| Formula | Symmetry | Functional | Average electron effective mass [m0] | observed |
|---|---|---|---|---|
| CuAu-ordered GaAlN2 | - | GGA-PBE | 0.23 | - |
| 3C-SiC | F-43m, no. 216 | GGA-PBE | 0.29 | electron mass = 0.31 m_e (zincblende) |